First-principles data

Formula & Case & Functional & Remark & Result \\
\hline
Si(100)(2×1) with H–Si–Si–H dimers after taking up 0.8 × 10¹⁴ HCl/cm² & recoil ejection of SiH2 from the surface, 6.438 eV of recoil energy imparted along the outward normal to the entire SiH₂ moiety, attached via 2 Si–Si bonds with its Si lying 1.78 Å beneath the topmost atom, 1.18 nm² simulation cell, 0 K, single run & r2SCAN molecular dynamics & - & PE gain (t = 220.36 fs) 5.51 eV \\
bare Pt(111) slab & one impact of a neutral 6.8 eV Xe atom, projectile launched 45° from the normal, aimed to miss one top-layer platinum atom by 0.44 Å and another by 1.89 Å, 0 K substrate, depths taken from the highest host atom, negative above it & r2SCAN molecular dynamics & one trajectory, not a mean & PE gain (t = 1.3 fs) -0.07 eV; PE gain (t = 24 fs) -0.11 eV; PE gain (t = 44.4 fs) -0.11 eV; PE gain (t = 64.8 fs) 0.04 eV; PE gain (t = 85.8 fs) 0.76 eV; PE gain (t = 108.8 fs) 1.90 eV \\
bare W(100) slab & one impact of a neutral 15 eV He atom, incidence: normal, impact parameters: 1.45 Å (first-layer W) and 1.35 Å (W, 1.5 Å deep), slab temperature: 0 K, depth origin: topmost host atom, positive downward & r2SCAN molecular dynamics & one trajectory, not a mean & PE gain (t = 16.2 fs) 6.38 eV; PE gain (t = 19.6 fs) 7.73 eV; PE gain (t = 27.5 fs) 12.84 eV; PE gain (t = 45.3 fs) 7.95 eV; PE gain (t = 85.5 fs) 10.97 eV; PE gain (t = 164.5 fs) 11.61 eV \\
SiO₂ (amorphous, 1.4 free OH/nm²) & one impact of a neutral 50 eV Ar atom, incident at 75° from the normal, on a line that passes 1.57 Å from O 0.6 Å below the top and 1.87 Å from O 0.4 Å below the top, slab at 0 K, depths below the host's highest atom, negative above it & r2SCAN molecular dynamics & one trajectory, not a mean; a learned potential made the glass & PE gain (t = 23.7 fs) 5.33 eV; PE gain (t = 26.4 fs) 5.36 eV; PE gain (t = 40.4 fs) 6.90 eV; PE gain (t = 54.6 fs) 5.73 eV; PE gain (t = 64 fs) 5.86 eV; PE gain (t = 78.1 fs) 4.81 eV \\